DFT results

Formula; Space group; Case; Method; Formation energy [eV]
C3Ta2Ti2; R3m; neutral carbon vacancy (site 3 of 3), 28-atom simulation cell, with respect to the elemental phases; DFT-PBEsol; 0.73